Calculated properties

Task: estimate the PBEsol result for Ga2S2Te [I41md, no. 109] ((001) biaxial strain, ε = +1.2%).
Answer: softest optical mode frequency at q = 0 (negative if unstable) 45.04 1/cm, average electronic part of the relative permittivity 6.729, directionally averaged long-wavelength refractive index 2.594 and birefringence n∥ − n⊥ relative to the optic axis -0.103

Q: What does PET-MAD-S 1.6 (machine-learned potential) give for TiRe3S4Te4 [R3m]?
A: The softest optical mode frequency at q = 0 (negative if unstable) is 83.54 1/cm.

Q: What does PET-OMat-S (machine-learned potential) give for TiSi [Cmmm, no. 65] ((010) biaxial strain, ε = +4.5%)?
A: The softest optical mode frequency at q = 0 (negative if unstable) is 199.0 1/cm.

Q: What does PBEsol give for La2Mn2O7 [Fd-3m]?
A: The softest optical mode frequency at q = 0 (negative if unstable) is 22.66 1/cm.